Within DFT (PBEsol), Pt3Cu4Al (11-20) (R3m) (4.1 Å slab) is found to have a work function of 4.88 eV.
ZrBi (001) (P4/nmm) (18.8 Å slab) was studied in HSE06 hybrid DFT, where its work function equals 4.45 eV.
Mg4IrCu (101) (P4/mmm) (9.1 Å slab) was studied in r2SCAN meta-GGA, where its work function equals 3.17 eV.
A film, in (101) orientation, of Ca4PtAu (around 12 Å thick, {111} surface in the parent cubic setting, substitutional Y on the outermost Ca sites) was studied in HSE06 hybrid DFT, where its work function equals 2.76 eV.
The (010) surface of TaPt5 (C2/m) (7.8 Å film) was studied in HSE06 hybrid DFT, where its work function equals 5.22 eV.
A film, in (110) orientation, of ScPt2In (≈9-Å-thick layer) was studied in DFT-LDA (remark: doubtful), where its work function equals 4.39 eV.
A N-for-S substitution (NS) in a sheet of TaS2 (12.5% N doping) was studied in r2SCAN meta-GGA (remark: doubtful), where its work function equals 5.11 eV.
FeCu8 (001) (I4/mmm) (7.1 Å slab) was studied in HSE06 hybrid DFT (remark: not the ground state), where its work function equals 4.29 eV.